DFT results

At the RPBE//r2SCAN+rVV10 level, tetrakis(dimethylamido)hafnium adsorbed on clean Mo(110) surface (1.12 nm² surface unit cell) (remark: not checked against measurements) shows an energy of molecular adsorption, with negative values meaning bound of -0.08 eV.

According to rev-vdW-DF2, the deposition reaction RhH(PF3)4 + 2 O2 → Rh + 4 POF3 + 1/2 H2 (solid Rh, all other species gaseous) (remark: this method missed its lab check, putting depositions too far uphill) has a ΔE_elec of reaction of -9.19 eV, a Gibbs free energy change at 200 °C for gaseous reactants and products each at 1 bar of -9.95 eV, a Gibbs free energy change at 300 °C for gaseous reactants and products each at 1 bar of -10.10 eV and a Gibbs free energy change at 400 °C for gaseous reactants and products each at 1 bar of -10.24 eV.

According to transition-state theory on HSE06-D3(BJ)//r2SCAN+rVV10, the reaction O-H* + HfCl4 → O-HfCl3* + HCl at a full inhibitor layer of butanethiol (bound by BuSH + OH* → C4H9S* + H2O; 5.7 per nm²), less one molecule per cell, on (0001) surface of wurtzite CoO bearing 5.7 bridging OH groups per square nanometre, representing cobalt native oxide (in-plane cell area 1.40 nm², pressure of the gas 10 Pa) (remark: not checked against measurements; from a constrained structure, not a true saddle; the top may be a constrained point on the way into the layer; with estimated vibrations) has an Arrhenius E_a of the reaction from the adsorbed state at 250 °C of 1.29 eV, a log10 of the surface reaction rate constant relative to the adsorbed state, k in s⁻¹, T = 250 °C of 0.0 and a lg of the reactive collision probability at the surface at 250 °C of -6.6.

According to rev-vdW-DF2, the dissociation of adsorbed CH3CHCH into adsorbed CH3CCH and H on Ru(0001) (remark: this method missed its lab check) has an energy barrier for the surface reaction from the adsorbed initial state of 0.39 eV.

At the harmonic transition-state theory on RPBE//rev-vdW-DF2 level, the surface reaction MoCl4(ads) + H(ads) → MoCl3(ads) + HCl(ads) on Mo/N-terminated β-Mo2N(001) (remark: only an estimate, as no saddle converged) shows a 200 °C forward rate constant per site at unit coverages, log10(k/s⁻¹) of -14.0, a 300 °C forward rate constant per site at unit coverages, log10(k/s⁻¹) of -9.0, a 400 °C forward rate constant per site at unit coverages, log10(k/s⁻¹) of -5.5 and a log10 of the reverse rate constant in s⁻¹ at 300 °C, per site at unit coverages of 7.2.

According to optB88-vdW//r2SCAN+rVV10, (dimethylamino)trimethylsilane adsorbed on 4H-SiC(0001):H (one Si–H bond per topmost Si) (0.98 nm² surface unit cell) (remark: not checked against measurements; on the hexagonally stacked one of this polytype's two terraces) has an energy of molecular adsorption, with negative values meaning bound of -0.58 eV.

According to HSE06, V_O–N complex near the a-Al2O3/a-InGaZn4O7 interface (within non-crystalline Al2O3, 0.4 Å from interface no. 2) (remark: one site in one model; a nearby site is lower; a lower state of another sort isn't counted; includes a wider rearrangement of the stack; an unsure charge correction; a lower structure may be missing; not checked against measurements) has an E_reaction (passivation, N2 reservoir) at E_F = E_midgap of amorphous InGaZn4O7, negative for exothermic of 3.11 eV and a passivation energy relative to NH3 less 3/2 H2, E_F at midgap of amorphous InGaZn4O7 (negative if exothermic) of 4.22 eV.

At the r2SCAN+rVV10 level, a 4-layer stack of H-MoTe2 in AbA BaB AbA BaB stacking (sites labeled bottom to top, uppercase for anions and lowercase for cations) (remark: not checked against measurements) shows an interlayer E_bind (per interface) of 22.71 meV/Å^2, a ΔV (top vacuum − bottom vacuum) of 0.0 mV and an OOP 2D polarization (positive when pointing up) of 0.000 pC/m.

At the HSE06 level, the F–H complex (F_i–H_i) in α-quartz silica (#154) (charge -1, spin 1/2, about C1 symmetry, nucleus: O with 2 Si at 1.60 to 1.62 Å, 2.57 Å from the atom with the most spin, the lower in isotropic coupling's size of 2 such) (remark: this charge is never the stable one) shows a ¹⁷O isotropic hyperfine coupling constant of -5.95 MHz, an axial component of the ¹⁷O hyperfine tensor, (A∥ − A_iso)/2 of -2.42 MHz, a C_Q(¹⁷O) of -5.34 MHz, an EFG asymmetry (V_xx − V_yy)/V_zz of 0.25, an integrated spin magnetization in the atom's Voronoi volume of 0.012 electrons and a N_s↑ − N_s↓ in the atom's PAW sphere of 0.001 electrons.

At the HSE06 (partly with r2SCAN force constants) + T-matrix and Boltzmann transport level, a Sb substitutional on B in cubic boron nitride (q = +1, S = 1/2, n_def = 1 × 10²⁰ cm⁻³, T = 300 K, RTA solution, no scattering by free electrons or holes) (remark: the same calculation in r2SCAN missed its lab check on dopants that give free carriers; the defect's scattering is probably a little low; leaves out scattering by the defect's spin or reorientation; from a small supercell, whose images affect the defect strongly) shows a phonon frequency at 50% thermal conductivity accumulation of 12 THz and a mean free path below which phonons carry 50% of the heat of 77 nm.

At the r2SCAN-D4//ωB97X-D3(BJ) level, gaseous BrF4 (name: bromine tetrafluoride) (remark: not checked against measurements) shows a vertical IE of 12.04 eV, an IE_ad of 11.00 eV, a vertical electron affinity (VEA) of 3.56 eV, an electron affinity (adiabatic) of 5.05 eV and a negative-ion vertical detachment energy of 5.29 eV.

According to optB88-vdW//r2SCAN+rVV10, the reaction O-H* + SiCl4 → O-SiCl3* + HCl on non-crystalline Al2O3 with 7.2 surface OH groups per square nanometer (1.11 nm² surface unit cell) (remark: not checked against measurements; one patch of a glass that a learned potential made; other bonds change too; the slab has a lower form) has a ΔE_rxn (separated reactants → adsorbed products) of -1.60 eV, an energy of the separated products relative to the separated reactants of -1.11 eV and a desorption energy of the gaseous by-product of 0.48 eV.

At the LDA level, perovskite SrTiO3 with 1 Si for Ti in 8 formula units (stress-free, space group R-3, pseudocubic axes a ≤ b ≤ c) (remark: the same calculation in PBEsol on the r2SCAN+rVV10 structure missed its lab check) shows an electronic contribution to the permittivity along a of 6.05, an ε_∞ (E ∥ b) of 6.05 and an ε_∞ along c of 6.05.

At the harmonic transition-state theory on rev-vdW-DF2 level, NbF2* → NbF* + F* on the Si-terminated NbSi2(10-12) surface (remark: this method missed its lab check on barriers; the saddle has no imaginary mode on a rigid slab) shows a log10 of the reverse rate constant in s⁻¹ at 300 °C, per site at unit coverages of 5.7.

According to harmonic transition-state theory on optB88-vdW//rev-vdW-DF2, the reaction SiH3SiH2SiH2* → SiH3SiH2* + SiH2* on Si-terminated C49-TiSi2(021) (axes a < c < b) (remark: the same calculation in rev-vdW-DF2 missed its lab check on barriers) has a log10(k_1/s⁻¹), forward step, T = 200 °C of 5.9, a log10(k_1/s⁻¹), forward step, T = 300 °C of 7.1, a log10(k_1/s⁻¹), forward step, T = 400 °C of 8.0 and a log10 of the reverse rate constant in s⁻¹ at 300 °C, per site at unit coverages of 5.3.

At the LDA level, Ba4Hf3O10 (#139) (remark: its symmetry isn't settled) shows a total (electronic + ionic) dielectric constant (at 0 K) of 35.8.

At the scalar-relativistic CCSD(T) level, a pair of neutral W and Bi atoms in vacuum (lowest-lying state found, central collision (b = 0), energy in the centre-of-mass frame) (remark: not checked against measurements; lacks spin-orbit coupling, which matters here; less sure, as one determinant describes the pair poorly) shows a r_min at 30 eV of 1.595 Å.

According to HSE06, an O vacancy near the HfO2/SiO2/Si0.75Ge0.25(001) interface (Si0.75Ge0.25 strained to Si) (0.1 Å into the amorphous SiO2 from interface 1, the upper (001) face of Si0.75Ge0.25 against SiO2, at a site bonded to 2 Si) (remark: one site in one model; one charge is only metastable; this method missed its lab check) has a 0/-2 CTL relative to the Si0.75Ge0.25 VBM of 2.02 eV, an energy from the 0/-2 defect transition level up to the Si0.75Ge0.25 CBM of -1.10 eV, an ε(0/-2) − E_VBM, a-SiO2 of 6.23 eV, a depth of the (0/-2) defect level below the conduction band edge of amorphous SiO2 of 1.25 eV, an ε(0/-2) − E_VBM, a-HfO2 of 5.47 eV and a depth of the (0/-2) defect level below the conduction band edge of amorphous HfO2 of 0.09 eV.

At the r2SCAN + transition-state theory level, interstitial H in non-crystalline Ga-Zn oxide of metal ratio Ga:Zn = 1:1 (structure 8, 162 atoms per cell) (remark: a learned potential made the glass; the activation energy is too high, to judge by measurements) shows a common logarithm of the defect's effective diffusion coefficient in cm² s⁻¹, 100 °C, E_F = E_C, trapping at charge -1 included of -15.7, a common logarithm of the defect's effective diffusion coefficient in cm² s⁻¹, 200 °C, E_F = E_C, trapping at charge -1 included of -12.8, a common logarithm of the defect's effective diffusion coefficient in cm² s⁻¹, 300 °C, E_F = E_C, trapping at charge -1 included of -11.0 and a common logarithm of the defect's effective diffusion coefficient in cm² s⁻¹, 400 °C, E_F = E_C, trapping at charge -1 included of -9.7.

According to rev-vdW-DF2, the conversion of Ti(N(CH3)2)(NH2) + H to Ti(NH2) + HN(CH3)2 (all species adsorbed) on the N/Ti termination of TiN(100) (remark: this method missed its lab check; the saddle is only one stage's, and another may be higher; DFT didn't follow the whole path) has an E_TS − E_IS, with the reactants adsorbed separately as the initial state of 1.67 eV.

At the ωB97M-V//ωB97X-D3(BJ) level, the appearance of Cl⁺ from gaseous RhCl(PF3) under electron impact (co-products: Rh(PF3) + 2 e⁻) (remark: not checked against measurements; a ground state's spin is unsure) shows a thermochemical threshold at 0 K of 16.09 eV.

According to r2SCAN+rVV10, dicobalt hexacarbonyl tert-butylacetylene adsorbed on amorphous HfO2 with 6.7 OH per nm² (coverage 0.42 per nm², intact) (remark: one small patch, and a learned potential made the glass) has a deformation energy of the surface of 0.07 eV, an adsorbate deformation energy of 0.08 eV, an interaction energy between the distorted adsorbate and distorted surface of -1.36 eV and an adsorption energy contribution from nonlocal vdW correlation of -0.83 eV.

According to r2SCAN+rVV10, HfCl4 adsorbed on a full inhibitor layer of butylamine (bound by BuNH2 → C4H11N*; 1.7 per nm²) on amorphous Si3N4 with 4.3 NH2 and 4.3 NH per nm² (1.16 nm² cell) (remark: one patch of a glass that a learned potential made; the slab has a lower form) has a nearest-neighbor distance from the molecule's Cl to surface H of 2.21 Å, a nearest-neighbor distance from the molecule's Hf to surface N of 2.34 Å, a z-position of the precursor Hf relative to the top heavy atom of the undisturbed layer of -1.3 Å and a Q_Bader(adsorbate) of -0.17 e.

At the PBE0-D3(BJ) level, the gas-phase reaction ZrCpCl3 → ZrCl3 + Cp (remark: not checked against measurements) shows a 298 K enthalpy of reaction of 408.2 kJ/mol and a ΔrS at 298 K, 1 bar of 185 J/(mol K).

According to HSE06, wurtzite AlN with Ca on 16.7% of the cation sites and V on 8.33% of the cation sites (stress-free, one quasi-random Al36Ca8V4N48 cell, single domain) (remark: not checked against measurements) has an elastic modulus C11 of 291 GPa, an elastic modulus C12 of 123 GPa, an elastic modulus C13 of 111 GPa, an elastic modulus C33 of 261 GPa and an elastic modulus C44 of 84 GPa.

According to rev-vdW-DF2//r2SCAN+rVV10, TiCl4 adsorbed on fluorinated MgO(111), with 13.1 bridging F per nm² (adsorbed without dissociation, 1.09/nm²) (remark: not checked against measurements) has an E_ads (negative for stable adsorption) of -0.29 eV.

According to RPBE, Ni_6 cluster on the clean Ta-terminated θ-TaN(0001) surface (unreacted adsorbed state) (remark: the same calculation in r2SCAN+rVV10 missed its lab check) has an energy of the heaped or upright form less the flat-lying form of 1.83 eV.

According to r2SCAN+rVV10//rev-vdW-DF2, SiH2F* → SiH2* + F* on Ru/Si-terminated RuSi(110) with the CsCl structure (remark: not checked against measurements) has a reaction energy with each species adsorbed separately of 1.05 eV.

At the r2SCAN level, a Ga atom (bonded to 4 O; 3.37 Å from the defect) at an O vacancy holding one H (charge -1; as H on metal; the missing O was bonded to 1 In, 1 Ga and 2 Zn; nearest metals Ga at 1.5 Å, Zn at 1.9 Å, Zn at 2.6 Å, In at 2.7 Å and Ga at 3.6 Å) in amorphous multicomponent oxide with In, Ga and Zn cations in a mole ratio of 1:3:2 (remark: not checked against measurements; a learned potential made the glass; it may ionize in a larger cell; metals trap two of the electrons, and in HSE06 such forms are almost never as stable as charge +1; without the cell's charged background, about 0.2 eV higher per unit of positive charge; with the core hole its sign may differ) shows an initial-state chemical shift of the Ga 1s binding energy from its mean in the defect-free film of -0.08 eV and a ΔE_B(Ga 1s, initial state) with respect to the same site in the defect-free cell of -0.28 eV.

At the r2SCAN with a full core hole level, an O atom (of a hydroxyl; neighbours Ga at 1.92 Å (which has 4 O), Zn at 2.09 Å (4 O), Zn at 2.14 Å (4 O); H at 1.004 Å; 1.0 Å from the defect) at interstitial H (charge +1; as a hydroxyl; nearest metals Ga at 2.5 Å, Zn at 2.5 Å, Zn at 2.5 Å, Zn at 2.6 Å and Zn at 2.9 Å) in amorphous In-Ga-Zn oxide (In:Ga:Zn = 1:1:4) (remark: such values missed their lab check; a learned potential made the glass) shows a shift in the O K-edge absorption threshold with respect to the same atom without the defect of 1.91 eV and a centre-of-gravity shift of the O K-edge absorption spectrum with respect to the same atom in the defect-free cell of 0.79 eV.

At the ωB97M-V/SMD//B3LYP-D4 with 12 explicit outer waters level, [InCl2(OH)(H2O)3]⁰(aq) (octahedral, spin multiplicity 1) shows a total intrinsic atomic orbital (IAO) charge on the outer waters of 0.22 e.

At the r2SCAN level, Cu_Al at the (110) APB in NiAl (nickel monoaluminide) (#221) (R = 1/2[1-11], after in-plane sliding away from the ideal structure) (remark: not checked against measurements) shows a segregation energy at the site closest to the fault plane (negative = bound) of -0.137 eV.